We ran SOGGA on CaRh4P3 (P4/mmm, tetragonal) and found that its ΔH_f is -0.98 eV per atom. When AcLaTl2Se4 (P2/m, monoclinic) is calculated with MACE-MPA-0 (machine-learned potential), the ΔH_f is -1.46 eV per atom. When ordered Ga0.8Al0.2Sb0.6As0.4 (Imm2, orthorhombic) is calculated with r2SCAN, the ΔH_f is -0.30 eV per atom. When Nb2CuSn (P4/mmm, tetragonal) is calculated with LDA, the ΔH_f is -0.10 eV per atom. We ran HSE06 on TiAl5 (Amm2, orthorhombic) and found that its ΔH_f is -0.15 eV per atom. When PdAuCuIn (Pmmm, orthorhombic) is calculated with BLYP, the ΔH_f is -0.16 eV per atom. We ran r2SCAN on CdHgZn4Se2Te4 (C2, monoclinic) and found that its ΔH_f is -0.55 eV per atom. When ordered Mg0.25Hg0.75S (C2/m, monoclinic) is calculated with LDA (remark: doubtful: it includes the strain energy of another functional's geometry), the ΔH_f is -0.49 eV per atom. We ran LDA on dirubidium sulfide (Rb2S) (P42/mnm, tetragonal) and found that its ΔH_f is -1.01 eV per atom. In experiments on Rb2S (Fm-3m), the formation enthalpy is -83.2 kcal/mol, or -1.2 eV/atom (298 K). We ran LDA on magnesium indium selenide (MgIn2Se4) (I-4, tetragonal) (remark: doubtful: it includes the strain energy of another functional's geometry) and found that its ΔH_f is -0.69 eV per atom. When Ag2CuIn (F-43m, cubic) is calculated with LAK (remark: doubtful: it includes the strain energy of another functional's geometry), the ΔH_f is 0.10 eV per atom. We ran r2SCAN on ordered Sn0.25Ge0.75S2 (P1, triclinic) and found that its ΔH_f is -0.40 eV per atom.